Computed values

rev-vdW-DF2 gives loss of the CH3C(O)CC(CH3)O ligand from adsorbed Ir(CH3C(O)CC(CH3)O)(C2H4)2, giving Ir(C2H4)2* + CH3C(O)CC(CH3)O*, on Ir(211) a transition-state Ir–O bond length for the bond being broken of 2.72 Å, a magnitude of the imaginary vibrational wavenumber at the saddle point, slab kept rigid of 135 1/cm, a Bader charge on the adsorbate in the transition state (net) of -0.66 e and a ZPE correction to the forward barrier of -0.04 eV.